First-principles data

Compound	System	Method	Remark	Shortest edge of the pseudocubic cell [Å]	Middle edge of the pseudocubic cell [Å]	Longest edge of the pseudocubic cell [Å]
tetragonal (P42/nmc) Hf0.5Zr0.5O2 with Gd on 6.25% of the cation sites and compensating vacancies on 1.56% of the O sites	clamped to the polar phase's (111) plane at +1% biaxial strain, in its own lowest orientation, one quasi-random Hf15Zr15Gd2O63 cell	DFT-PBEsol	not checked against measurements; the tetragonal cell is distorted, and is tetragonal only on average	5.101	5.110	5.199